formula; symmetry; system; theory; remark; highest optical phonon frequency at Γ [1/cm]; experiment
LiScSTe; Pmm2; -2% biaxial strain parallel to (001); GGA-PBEsol; without LO-TO splitting; 438; -
Al3As2Sb; P3m1; -1% biaxial strain parallel to (0001); GGA-PBEsol; without LO-TO splitting; 378; -
MgZnSe2 (magnesium zinc selenide); P3m1; uniaxial strain ∥ [1-100]: -0.5%; MACE-MPA-0 (machine-learned potential); without LO-TO splitting; 273; -
W6Mo intermetallic; Fmmm; -; PET-OMat-S (machine-learned potential); without LO-TO splitting; 232; -
CoAlO3 (cobalt aluminum oxide); R-3; -; GGA-PBEsol; without LO-TO splitting; 722; -
TiSi2O6; C222; -; GGA-PBE; without LO-TO splitting; 1130; -
ZrSbS2; Pmm2; -; GGA-PBE; without LO-TO splitting; 331; -
LiBiTe2 (lithium bismuth telluride); R-3m; -; SevenNet-0 (machine-learned potential); without LO-TO splitting; 220; -
cubic lead titanium oxide; Pm-3m; at p = 5 GPa; CHGNet 0.3.0 (machine-learned potential); without LO-TO splitting; 442; PbTiO3 (tetragonal, P4mm) at ambient pressure: highest zone-centre phonon = 794 cm⁻¹ (single crystal, A1(LO3) mode, Raman)
ScTaO4; Cmc21; -; MACE-MPA-0+D3(BJ) (machine-learned potential); without LO-TO splitting; 967; -
Y3In2N5 (yttrium indium nitride); R-3m; -; r²SCAN; without LO-TO splitting; 584; -
Sr2H2ClBr; P4mm; at p = 12 GPa; PET-OMAD-S (machine-learned potential); without LO-TO splitting; 1120; -